Formula & Space group & System & Functional & Remark & Result \\
\hline
LaAlSn & P-6m2 & - & GGA-PBEsol & without LO-TO splitting & highest zone-center phonon frequency 311 cm-1 \\
LiRuAs & P-62m & - & N12-SX & - & density of states within about 0.2 eV of the Fermi level 0.198 states/eV per atom \\
C$_{4}$HfTa$_{2}$W & Pmm2, No. 25 & - & r2SCAN+SOC & - & density of states within about 0.2 eV of the Fermi level 0.293 states/eV per atom \\
ordered Sc$_{0.25}$Ga$_{0.25}$Al$_{0.5}$N & P3m1, No. 156 & - & HSE & - & computed smallest direct gap 4.297 eV \\
KRb3Sr4Bi4 & I4mm & - & GGA-PBEsol & - & computed band gap 0.66 eV \\
FeInRh$_{2}$ & P4/mmm, No. 123 & under 3 GPa pressure & SevenNet-l3i5 (machine-learned potential) & doubtful: it relaxed to a cell whose proportions differ from the given one's by over 8%; without LO-TO splitting & highest zone-center phonon frequency 194 cm-1 \\
HgNi$_{4}$Sb & C2/m, No. 12 & - & GGA-PBEsol & - & formation energy 0.04 eV/atom \\
CsLiO$_{2}$Zn & P3m1, No. 156 & - & r²SCAN & - & density 5.312 g/cm³; mean distance to the nearest neighbour 2.191 Å; lattice constant a 3.483 Å; lattice constant c 7.058 Å; mean distance from the Cs site to its 18 nearest neighbours 3.313 Å \\